Computed values

formula  space group  functional  remark  result
TaPd₆In  P4/mmm  PET-OMat-S (machine-learned potential)  -  elastic constant C44 85.37 GPa; Poisson's ratio (Hill average) 0.306; longitudinal speed of sound in a polycrystal 4.677 km/s; transverse speed of sound in a polycrystal 2.470 km/s; elastic Debye temperature 326.5 K
V₅Cr  P4/mmm  PET-OMat-S (machine-learned potential)  doubtful: the cell is unstable against strain in DFT  elastic constant C44 0.47 GPa; Poisson's ratio (Hill average) 0.462
Cd₂GeSiSb₄  I4̄  PET-MAD-S 1.6 (machine-learned potential)  -  elastic constant C44 30.04 GPa; Poisson's ratio (Hill average) 0.290; longitudinal speed of sound in a polycrystal 3.787 km/s; transverse speed of sound in a polycrystal 2.058 km/s; elastic Debye temperature 218.0 K
Ga₅As₄Sb  R3m  GFN1-xTB (tight binding)  -  elastic constant C44 22.86 GPa; Poisson's ratio (Hill average) 0.304; Vickers hardness (empirical estimate) 3.789 GPa; longitudinal speed of sound in a polycrystal 4.181 km/s; transverse speed of sound in a polycrystal 2.218 km/s; elastic Debye temperature 252.2 K